Computed values

monoclinic Cs2Tl2Sb (space group C2/c) by r²SCAN+rVV10 => average Cs Bader charge 0.68 e, average Tl Bader charge -0.22 e, average Sb Bader charge -0.92 e
monoclinic La2Cu2P3 (space group C2/m) by DFT-r2SCAN => ε_1 at 633 nm 11, imaginary part of the dielectric function at 633 nm 13
triclinic Cr4(P4O13)(PO4)(P2O7) (space group P-1) by DFT-HSE06 => theoretical energy band gap 0.0 eV
tetragonal Co2MnS4 (space group P4122) by DFT-r2SCAN => mean Bader atomic volume of cobalt 10.9 Å^3, mean Bader atomic volume of manganese 9.5 Å^3, mean Bader atomic volume of sulfur 20.2 Å^3
ZrNi12B6 (space group R-3m) by DFT-r2SCAN => formation enthalpy -0.3 eV atom⁻¹
orthorhombic Sr2ScInS5 (space group Cmc21) by DFT-r2SCAN => effective mass of electrons along the crystallographic a axis 0.36 m0, effective mass of electrons along the crystallographic c axis 0.70 m0, effective electron mass in the b direction 2.4 m0
tetragonal MoPdPt6 (space group P4/mmm) by DFT-r2SCAN => average volume per atom 15 Å³ per atom
cubic BaPd4Si12 (space group Im-3) by DFT-r2SCAN => average Ba Bader charge 1.22 e, average Pd Bader charge -1.00 e, average Si Bader charge 0.23 e